Simulation summary

Crystal	Symmetry	System	Method	Remark	Result	experiment
tetragonal HoSeF	P4/nmm	compare: structure	DFT-LDA	4f levels left out	volume in the local-density approximation 16.25 Å^3/atom; E_f (LDA) -3.065 eV atom⁻¹	-
tetragonal K2CoH7	P-42m	-	r2SCAN meta-GGA	-	ΔHf -0.17 eV atom⁻¹	-
wurtzite CdO	P63mc	-	HSE06 hybrid DFT	-	calculated electronic band gap 1.11 eV	CdO (Fm-3m): optical gap 2.3 eV
Sc5Ti3Rh2Cd2	F-43m	no spin	r2SCAN meta-GGA	-	volume per atom 20.0 Å^3/atom	-
cubic Li2IrAl	F-43m	-	DFT (PBE)	-	mass per unit volume 7.24 g/cm^3; formation energy ΔEcp relative to the most competing phases -10 meV per atom; energy of cohesion 3.97 eV atom⁻¹; density of states at the Fermi level 0.29 per eV per atom	-
CdCoTc2O6	R3	-	r2SCAN+U	-	mass per unit volume 6.89 g/cm^3; formation energy ΔEcp relative to the most competing phases 34 meV per atom	-
CaGe3Br8	R-3m	-	HSE06 hybrid DFT	-	calculated electronic band gap 2.99 eV	-
orthorhombic KPtTl	Pnma	-	r2SCAN meta-GGA	-	ΔHf -0.25 eV atom⁻¹	-